| Crystal | Method | Remark | Result |
|---|---|---|---|
| amorphous In<sub>2</sub>O<sub>3</sub>-GeO<sub>2</sub> (molar ratio 55:45) | r²SCAN with HSE06's shift | a learned potential made the glass | n(633 nm) 2.018 |
| amorphous ZrO<sub>2</sub>-ZnO-Nb<sub>2</sub>O<sub>5</sub> (molar ratio 63.4:27.3:9.3) | r²SCAN+rVV10 | a learned potential made the glass | density 5.470 g/cm^3; elastic modulus 134 GPa; ⟨CN_cation⟩ 6.04; bond length averaged over all bonds 2.088 Å; energy of formation -3.13 eV atom⁻¹ |